Calculated properties

AuF2 (Cmce), +2% uniaxial strain along [001] by optB88-vdW → V/N 15.7 Å3/atom
ZnPd5Al4 (P4/mmm), on the lattice of MgPd5Al4 by DFT (PBEsol) → near-Fermi-level density of states (DOS, window half-width ≈ 0.2 eV) 0.346 states/eV per atom
Zn2GeSiSb3P (P1) by DFT-LDA (remark: doubtful: the gap is so narrow that the bands may be inverted) → average electron effective mass 0.14 m₀
O7Y2Zr2 (No. 12) by HSE06 hybrid DFT → computed energy gap 5.98 eV